## MoFe2B4 in Immm, (001) slab, thickness t = 18.8 Å
GGA-PBEsol results
surface energy: 2.74 J/m²

## LiAuAsCl in Pmmn, (010) slab, thickness t = 14.3 Å
GGA-PBE results
remark: doubtful: it includes the strain energy of another functional's geometry
surface energy: 0.37 J/m²

## B2 PdAl in Pm-3m, (110) surface, 4.4 Å film
MEAM (force field) results
surface energy: 1.45 J/m²

## tetragonal scheelite BVO, (001) slab, thickness t = 5.8 Å
PET-MAD-S 1.6+D3(BJ) (machine-learned potential) results
surface energy: 0.57 J/m²

## CsCl-type RhIn, (110) slab, thickness t = 11.3 Å
WC results
remark: doubtful: it includes the strain energy of another functional's geometry
surface energy: 1.23 J/m²

## LiGe2N3 in Cmc21, (110) slab, thickness t = 4.8 Å
GGA-PBEsol results
surface energy: 1.45 J/m²

## wurtzite gallium arsenide, (10-10) slab, thickness t = 13.8 Å
GGA-PBEsol results
surface energy: 0.59 J/m²
expt.: GaAs (F-43m): surface energy 0.76 J/m² ((110) face, fracture surface energy)

## MnP-type platinum silicide, (100) slab, thickness t = 11.1 Å
PET-MAD-S 1.6 (machine-learned potential) results
surface energy: 1.48 J/m²

## AuAsTe2 in P3m1, (11-20) surface, 4.7 Å film
PET-OMAD-S (machine-learned potential) results
remark: doubtful
surface energy: 0.14 J/m²

## InAuNiSn in P3m1, (11-20) surface, 6.2 Å film
PET-OMat-S (machine-learned potential) results
surface energy: 0.79 J/m²

## InSn in C2/m, (010) slab, thickness t = 9.9 Å
SevenNet-l3i5 (machine-learned potential) results
surface energy: 0.23 J/m²

## ZnTe in F-43m, (110) surface, 10.7 Å film
r2SCAN+D3(BJ) results
remark: doubtful: it includes the strain energy of another functional's geometry
surface energy: 0.46 J/m²
expt.: surface energy 0.56 J/m² ((110) face, fracture energy, fracture experiments)

## Sb2POCl in P4/nmm, (100) slab, thickness t = 5.8 Å
SevenNet-0 (machine-learned potential) results
surface energy: 0.27 J/m²

## ordered Zr0.5Ti0.5Si2 in Amm2, (010) slab, thickness t = 7.2 Å
r²SCAN results
surface energy: 2.03 J/m²

## fcc copper, (110) slab, thickness t = 5.0 Å
LDA results
remark: doubtful: it includes the strain energy of another functional's geometry
surface energy: 2.36 J/m²
expt.: Cu (Fm-3m): mean surface energy 1.72 J/m² (at melting point)

## Si2CGe in R3m, (11-20) slab, thickness t = 8.4 Å
GGA-PBEsol results
surface energy: 0.63 J/m²

## TiNbGeSi3 in C2, (100) slab, thickness t = 4.2 Å
SevenNet-l3i5 (machine-learned potential) results
surface energy: 1.50 J/m²

## ordered NiGe0.5Si0.5 in Pmn21, (100) slab, thickness t = 10.1 Å
SevenNet-0 (machine-learned potential) results
surface energy: 1.26 J/m²

## rhombohedral Sb in R-3m, (0001) surface, 14.7 Å film
LDA results
remark: doubtful: it includes the strain energy of another functional's geometry
surface energy: 0.34 J/m²

## AgCuAl2 in P-6m2, (11-20) slab, thickness t = 4.3 Å
GGA-PBEsol results
surface energy: 1.29 J/m²

## wurtzite zinc sulphide in P63mc, (11-20) slab, thickness t = 7.7 Å
revPBE results
remark: doubtful: it includes the strain energy of another functional's geometry
surface energy: 0.27 J/m²

## Al2AsSb in R3m, (11-20) surface, 18.7 Å film
WC results
remark: doubtful: it includes the strain energy of another functional's geometry
surface energy: 0.61 J/m²

## MnCoSi in Pnma, (001) slab, thickness t = 10.2 Å
GGA-PBE results
remark: doubtful: it includes the strain energy of another functional's geometry
surface energy: 2.51 J/m²

## NiFe in Pmmn, (100) slab, thickness t = 7.5 Å
GGA-PBEsol results
surface energy: 2.68 J/m²